{"compound": "4H-silicon carbide", "system": "pair made of substitutional Be on the Si site and substitutional vanadium on the Si site, 4H polytype, charge -1, on the Si site with 4 C at 1.88 to 1.89 Å and the Si site with 4 C at 1.89 to 1.90 Å, atom: V with 4 C at 1.83 to 1.99 Å, part of the defect", "method": "PBEsol ΔSCF on r²SCAN geometries", "remark": "such values missed their lab check, which had only other elements; less sure, as charge may have moved towards the hole", "V 2p CLS vs. substitutional vanadium (V) on the Si site in charge state +1 [eV]": -0.97}